Computed values

When the reaction MoH2Cp2* + H* → MoHCp2* + H2* on Mo(111) is calculated with harmonic transition-state theory on r²SCAN+rVV10//rev-vdW-DF2 (remark: the same calculation in rev-vdW-DF2 missed its lab check on barriers; the barrier may be far too high, as the path may not begin at the reactant's lowest pose), the log10 of the forward rate constant in s⁻¹ at 200 °C, per site at unit coverages is -2.9, the log10 of the forward rate constant in s⁻¹ at 300 °C, per site at unit coverages is -0.1, the log10 of the forward rate constant in s⁻¹ at 400 °C, per site at unit coverages is 1.9 and the log10 of the site-normalized backward rate constant in s⁻¹ at unit coverages, 300 °C is -5.8.
We ran harmonic transition-state theory on rev-vdW-DF2 on Ru(CO)* → Ru* + CO* on the Ru(101̄5) surface (remark: this method missed its lab check on barriers; an earlier saddle may be higher) and found that its log10(k_f/s⁻¹) at 200 °C is 10.5, its log10(k_f/s⁻¹) at 300 °C is 10.8, its log10(k_f/s⁻¹) at 400 °C is 11.1 and its log10 of the site-normalized backward rate constant in s⁻¹ at unit coverages, 300 °C is 10.9.
We ran harmonic transition-state theory on optB88-vdW//rev-vdW-DF2 on the reaction Ir(CH2CHCH2)3* → Ir(CH2CHCH2)2(CH2CHCH)* + H* on Ir(111) (remark: the same calculation in rev-vdW-DF2 missed its lab check on barriers; the barrier may be too low, as DFT didn't follow the whole path; no saddle, as the path falls straight to the products) and found that its log10(k_f/s⁻¹) at 200 °C is 9.0, its log10(k_f/s⁻¹) at 300 °C is 9.5, its log10(k_f/s⁻¹) at 400 °C is 9.9, its log10 of the site-normalized backward rate constant in s⁻¹ at unit coverages, 300 °C is -12.2 and its common logarithm of the reaction probability per molecule striking the surface from the gas at 300 °C is 0.0.
When the reaction Zn(C2H5)(acac)* → Zn(acac)* + C2H5* on Rh(111) (acac: acetylacetonate) is calculated with harmonic transition-state theory on rev-vdW-DF2 (remark: this method missed its lab check on barriers), the log10(k_f/s⁻¹) at 200 °C is 12.6, the log10(k_f/s⁻¹) at 300 °C is 12.6, the log10(k_f/s⁻¹) at 400 °C is 12.6, the log10 of the site-normalized backward rate constant in s⁻¹ at unit coverages, 300 °C is 10.7 and the common logarithm of the reaction probability per molecule striking the surface from the gas at 300 °C is 0.0.
When the reaction TiI4* + SiH3* → TiI3* + SiH3I* on Si/Ti-terminated C54-TiSi2(131) (axes a < b < c) is calculated with harmonic transition-state theory on optB88-vdW//rev-vdW-DF2 (remark: the same calculation in rev-vdW-DF2 missed its lab check on barriers; the saddle has no imaginary mode on a rigid slab), the log10 of the forward rate constant in s⁻¹ at 200 °C, per site at unit coverages is 0.0, the log10 of the forward rate constant in s⁻¹ at 300 °C, per site at unit coverages is 2.3, the log10 of the forward rate constant in s⁻¹ at 400 °C, per site at unit coverages is 3.9 and the log10 of the site-normalized backward rate constant in s⁻¹ at unit coverages, 300 °C is 5.7.
When the reaction CH3CH2CH2* → CH3CH2CH* + H* on Si-terminated hexagonal MoSi2(10-11) is calculated with harmonic transition-state theory on optB88-vdW//rev-vdW-DF2 (remark: the same calculation in rev-vdW-DF2 missed its lab check on barriers), the log10(k_f/s⁻¹) at 200 °C is 5.2, the log10(k_f/s⁻¹) at 300 °C is 6.5, the log10(k_f/s⁻¹) at 400 °C is 7.4 and the log10 of the site-normalized backward rate constant in s⁻¹ at unit coverages, 300 °C is 5.2.